Crystal; Symmetry; Case; Functional; Remark; Result
a-InGaZnO4 model prepared by cooling at 270 K/ps; -; "O atom (bonded to 1 In, 2 Ga and 1 Zn; 3.96 Å from the defect) at interstitial H (charge +1; as a hydroxyl; nearest metals Ga at 2.4 Å, In at 2.6 Å, In at 2.8 Å, Zn at 2.9 Å and Ga at 3.1 Å)"; DFT (r2SCAN); "such values missed their lab check; a learned potential made the glass"; "C_Q(¹⁷O) -3.00 MHz; η (EFG) 0.58"
α-AlF3 (01-12) surface with one additional AlF3 unit on it; -; reaction Al* + 3 F* + H(Me2amd)(g) → AlF2(Me2amd)(g) + HF(g) (Me2amd = N,N'-dimethylacetamidinate) at the added Al atom (originally bonded to 5 F), lateral cell area of 1.92 nm²; RPBE//r2SCAN+rVV10; r2SCAN+rVV10 missed its lab check on which materials etch; overall reaction energy per removed atom 1.56 eV
bare W(110) vs. a-SiO2 (4.1 OH/nm²); -; "initial uptake of (cyclopentadienyl)trimethoxohafnium after the inhibitor (dimethylamino)trimethylsilane (100 Pa; a layer with a one-molecule gap in each cell wherever it stays), precursor partial pressure 10 Pa"; transition-state theory on rev-vdW-DF2//r2SCAN+rVV10 (no better than guessing on published processes); "this method missed its lab check on sticking probabilities; first steps on ideal surfaces, not a film's selectivity; one patch of a glass that a learned potential made; the slab has a lower form; this approach missed its lab check on selectivity; uptake on SiO2 is rough; uptake on W(110) may be too high"; "log10 of the uptake selectivity for W(110) over SiO2 (ratio of rates) at 150 °C 4.4; log10 of the uptake selectivity for W(110) over SiO2 (ratio of rates) at 250 °C 5.3"
SnS2 bilayer with antiparallel layers shifting laterally from AbC AcB to AbC BaC stacking order; -; anion sites in capitals, lowest plane first, at a biaxial strain of -2%; rev-vdW-DF2; "not checked against measurements; sensitive to the choice of valence shells"; "line energy of a shear domain wall in the Frenkel-Kontorova model 0.748 eV/nm; EDW (tensile wall, FK model) 1.228 eV/nm; tensile domain-wall width w from the Frenkel-Kontorova (FK) model 6.19 nm"
charge-compensated Y/Ge co-doped polar orthorhombic Hf0.5Zr0.5O2 (Pca2_1) with Y on 6.25% and Ge on 3.12% of cation sites and vacancies on 1.56% of O sites; -; zero external stress, one Zr15Hf14Y2GeO63 SQS supercell, one domain, index 1 for the long axis and 3 for the polar axis, pointing along P relative to fluorite; hybrid DFT (HSE06); not checked against measurements; "piezoelectric coefficient d31 -3.4 pm/V; piezoelectric coefficient d32 -1.9 pm/V; piezoelectric coefficient d15 -1.4 pm/V; piezoelectric coefficient d24 8.4 pm/V"
orthorhombic Ba1 In2; Imma; r2SCAN-relaxed structure, a < b < c; DFT (r2SCAN); -; "(ρ₀λ)_a, constant mean free path 43.4 ×10⁻¹⁶ Ω m²; ρλ along the b axis at constant λ 84.5 ×10⁻¹⁶ Ω m²; product of bulk resistivity and electron mean free path for current along c, with constant mean free path 71.5 ×10⁻¹⁶ Ω m²; resistivity-mean free path product ρλ in the constant-λ approximation (from the orientationally averaged conductivity) 61.4 ×10⁻¹⁶ Ω m²"
an O vacancy near the interface of amorphous HfO2 on monolayer WS2; -; 3.2 Å into the amorphous HfO2 from interface 1, at a site bonded to 3 Hf, Fermi level at the VBM of monolayer WS2, against O2 molecules; HSE06+D3(BJ); "one site in one model; not checked against measurements"; "E_f (q = +1) 3.77 eV; E_f (q = 0) 6.41 eV"
outward diffusive transport of O at the mixed Al–Ir termination of IrAl(110); -; 2.0 O atoms/nm², from the most stable subsurface site within 2.15 Å of the surface to the most stable surface site; r2SCAN+rVV10 + harmonic transition-state theory on rescaled rev-vdW-DF2 geometries and vibrations; not checked against measurements; "decadic logarithm of the 200 °C rate coefficient in s⁻¹ 12.2; decadic logarithm of the 300 °C rate coefficient in s⁻¹ 12.4; decadic logarithm of the 400 °C rate coefficient in s⁻¹ 12.6"
an isolated pair of neutral P and Sn atoms; -; lowest electronic state found, relative to the separate atoms; scalar-relativistic Hartree-Fock; not checked against measurements; "energy relative to the separated atoms at R = 1.2 Å 54.14 eV; energy relative to the separated atoms at R = 1.3 Å 36.79 eV; energy relative to the separated atoms at R = 1.4 Å 24.78 eV; energy relative to the separated atoms at R = 1.5 Å 16.33 eV; energy relative to the separated atoms at R = 1.6 Å 10.40 eV; energy relative to the separated atoms at R = 1.8 Å 3.608 eV"
amorphous In-Zn mixed oxide with a molar In-to-Zn ratio of 1:1; -; "Zn atom (neighbours O at 1.92, 1.96 and 2.00 Å; H at 1.69 Å; nearest metal Zn at 3.01 Å; 1.69 Å from the defect) at interstitial H (charge -1; as H on metal; nearest metals Zn at 1.7 Å, Zn at 1.8 Å, In at 2.2 Å, Zn at 3.3 Å and Zn at 3.3 Å)"; HSE06 on r2SCAN geometries; "such values missed their lab check; a learned potential made the glass; usually not the lowest form at this charge; includes a lasting rearrangement of the glass"; "electric quadrupole interaction constant C_Q(⁶⁷Zn) 8.8 MHz; η (EFG) 0.82"
isolated system of one neutral sodium atom and one neutral technetium atom; -; lowest-energy state found, μ > 0 for Tc(δ+) polarity; scalar-relativistic r2SCAN; -; "dipole at 1.1 Å internuclear separation -1.73 D; dipole at 1.2 Å internuclear separation -1.73 D; dipole at 1.3 Å internuclear separation -1.96 D; dipole at 1.4 Å internuclear separation -1.83 D; dipole at 1.5 Å internuclear separation -1.72 D; dipole at 1.6 Å internuclear separation -1.69 D"
antiparallel bilayer HfSe2 with AbC AcB stacking; -; anion sites in capitals, lowest plane first, at a biaxial strain of +2%; HSE06-D3(BJ) on r2SCAN+rVV10 geometries; not checked against measurements; electrostatic potential jump from the vacuum below to the vacuum above 38.8 mV
Ga1 N1; -; Va_Ga, charge 0, spin 3/2, about C3v symmetry, nucleus: Ga with 4 N at 1.94 to 1.95 Å, 4.41 Å from the atom with the most spin, mean of 6 alike; hybrid DFT (HSE06); the isotropic part lacks core polarization; "isotropic hyperfine parameter a(⁶⁹Ga) -2.51 MHz; Ga-69 dipolar hyperfine constant A_dip (A∥ = A_iso + 2A_dip) 0.20 MHz"
reactant complex of the gas-phase ligand exchange Pt(MeCp)(CH3)3 + AlH3 → PtH(CH3)3 + AlH2(MeCp); -; S = 0; ωB97X-D3(BJ); -; "platinum–carbon distance for the bond that the reaction cleaves 2.28 Å; Mayer bond order of the Pt–C bond broken in the reaction 1.54; aluminum–hydrogen distance for the bond that the reaction cleaves 1.60 Å; Mayer bond order of the Al–H bond broken in the reaction 0.94; Pt–H separation for the bond created by the reaction 3.45 Å; Mayer bond order (MBO) of the Pt–H bond created during the reaction 0.00"
wurtzite AlN with Li on 16.7% of the cation sites and Ta on 16.7% of the cation sites; -; stress-free, one quasi-random Al32Li8Ta8N48 cell; DFT (LDA); "the same calculation in r2SCAN+rVV10 missed its lab check; functionals disagree widely"; electromechanical coupling factor kt² 34.5 %
loss of one Cl atom from adsorbed SiCl2N(CH3)2 to the Ni/Si-terminated NiSi(111) surface, leaving SiClN(CH3)2* and Cl*; -; -; harmonic transition-state theory on r2SCAN+rVV10//rev-vdW-DF2; "the same calculation in rev-vdW-DF2 missed its lab check on barriers; the surface itself rearranges"; log10 of the reverse rate coefficient in s⁻¹ per surface site at 300 °C, for unit coverages of the reacting species -1.2